Simulation summary

At the LDA level, Ge1 Ni2 Si3 Ti2 (Pm, monoclinic) (+3% biaxial strain in the (001) plane, other dimensions held) shows a density of states within about 0.2 eV of the Fermi level of 0.627 states/eV per atom, an energy relative to the unstrained cell of 23.48 meV/atom and a mean in-plane stress, positive in tension of 8.780 GPa.
At the LDA level, WMoTe4 (P3m1) (remark: doubtful: it includes the strain energy of another functional's geometry) shows a formation energy of -0.1 eV per atom.
At the PBE+D3(BJ) level, I3 P3 Ti2 (Pm, monoclinic) shows a formation energy of -0.6 eV per atom.
At the PBE level, Ti5SiN8 (I-4) shows a formation energy of -1.2 eV per atom.
According to PBE, Br1 H5 K2 Os1 (I4mm, tetragonal) (remark: not the ground state) has a largest spin moment on one atom of 1.077 μB.
At the PET-OMAD-S (machine-learned potential) level, Br3 Cs1 I3 Rb1 Sn1 (C2, monoclinic) shows a volume of 39 Å³ per atom.
At the LDA level, Fe1 Mn1 (P4/mmm, tetragonal) (-4.5% biaxial strain in the (100) plane) (remark: doubtful; without LO-TO splitting) shows a highest zone-center phonon of 246 cm⁻¹.
At the PET-OMat-S (machine-learned potential) level, Mo1 N2 W1 (P3m1, trigonal) (remark: without LO-TO splitting) shows a highest zone-center phonon of 619 cm⁻¹.